First-principles data

La12Y3Sc [#123]
functional: MS1
DOS within ~0.4 eV of EF: 1.431 states/eV per atom

Cu11Sb3 [#6]
functional: LDA
DOS within ~0.4 eV of EF: 0.242 states/eV per atom